DFT results

orthorhombic TiNiSi (Pnma), r2SCAN structure, axes b < a < c / LAK + Boltzmann transport with a constant mean free path (remark: the same calculation in r2SCAN missed its lab check) / Hall carrier density at 295 K from the absolute value of the average Hall coefficient: 0.349 ×10²² cm⁻³ / Hall-effect mobility at 295 K per nm of carrier mean free path: 1.59 cm² V⁻¹ s⁻¹
Ta₃Ga₂ (P4/mbm), r2SCAN structure / PBEsol + Boltzmann transport with a constant mean free path (remark: the same calculation in r2SCAN missed its lab check; so anisotropic that a polycrystal's value can lie far from the mean) / Hall carrier density at 295 K from the absolute value of the average Hall coefficient: 2.47 ×10²² cm⁻³ / Hall-effect mobility at 295 K per nm of carrier mean free path: 1.35 cm² V⁻¹ s⁻¹
LaPdSn₂ (Cmcm), r2SCAN structure, axes a < c < b / LAK + Boltzmann transport with a constant mean free path (remark: the same calculation in r2SCAN missed its lab check; so anisotropic that a polycrystal's value can lie far from the mean) / Hall carrier density at 295 K from the absolute value of the average Hall coefficient: 1.94 ×10²² cm⁻³ / Hall-effect mobility at 295 K per nm of carrier mean free path: 1.68 cm² V⁻¹ s⁻¹
BaIr₂In₉ (P6/mmm), r2SCAN structure / r2SCAN + SOC + Boltzmann transport with a constant mean free path (remark: the same calculation in r2SCAN missed its lab check) / Hall carrier density at 295 K from the absolute value of the average Hall coefficient: 0.523 ×10²² cm⁻³ / Hall-effect mobility at 295 K per nm of carrier mean free path: 2.61 cm² V⁻¹ s⁻¹